{"formula": "InAs", "sg": "F-43m", "case": "under a constant hydrostatic tension of 2 GPa, in tension along [100], other stresses relaxed, stress and strain counted from the hydrostatic state", "xc": "DFT (r2SCAN)", "ΔH at tensile strain ε = 15% [meV per atom]": 110.1, "ΔH at tensile strain ε = 17.5% [meV per atom]": 149.3, "ΔH at tensile strain ε = 20% [meV per atom]": 193.6, "ΔH at tensile strain ε = 22.5% [meV per atom]": 242.1, "ΔH at tensile strain ε = 25% [meV per atom]": 294.2, "ΔH at tensile strain ε = 27.5% [meV per atom]": 348.8}
{"formula": "Ru", "sg": "Fm-3m", "case": "under a constant hydrostatic tension of 2 GPa, in tension along [100], other stresses relaxed, stress and strain counted from the hydrostatic state", "xc": "DFT (r2SCAN)", "ΔH at tensile strain ε = 1% [meV per atom]": 1.4, "ΔH at tensile strain ε = 2.5% [meV per atom]": 8.4, "ΔH at tensile strain ε = 5% [meV per atom]": 33.3}